Computed values

HSEsol gives the (100) surface of Cs2N3Br in P4/mbm (9.4 Å film) an E<sub>vac</sub> − E<sub>VBM</sub> of 5.74 eV.

LDA gives a (010)-oriented monoclinic K<sub>2</sub>PbSn<sub>2</sub>Se<sub>4</sub> surface in C2/m (t<sub>film</sub> = 8.3 Å) an E<sub>vac</sub> − E<sub>VBM</sub> of 3.91 eV.

SCAN predicts that the Br<sub>S</sub> defect (3-fold site) in lacunar spinel Ti<sub>4</sub>GaS<sub>8</sub> (12.5% Br doping) has a density of states N(E) averaged over approximately E<sub>F</sub> ± 0.4 eV of 0.665 states/eV per atom.

HSE06 gives tetragonal PtNi<sub>2</sub>Cu<sub>5</sub> in I4/mmm (remark: doubtful: it includes the strain energy of another functional's geometry) an E<sub>f</sub> of 0.01 eV per atom.

r2SCAN gives tetragonal FePd<sub>9</sub>Ag<sub>2</sub> in P4/mmm a lattice parameter a of 3.940 Å and a unit-cell edge length c of 11.67 Å.

PBEsol gives the Ti<sub>Hf</sub> defect (next to 10 Hf and 2 In) in hexagonal Hf<sub>5</sub>In in P-62m (1-in-30 replacement) a density of states N(E) averaged over approximately E<sub>F</sub> ± 0.4 eV of 0.849 states/eV per atom.

MS0 gives the (100) surface of KNaLaNbO5 in P4/nmm (8.6 Å film) an EA of 0.94 eV.

PBEsol+SOC gives a (100)-oriented orthorhombic ScCoH<sub>3</sub> surface in Cmcm (t<sub>film</sub> = 3.4 Å) a largest atomic spin magnetic moment of 0.868 μ_B and a maximum on-site orbital magnetic moment (absolute value) of 0.038 μ_B.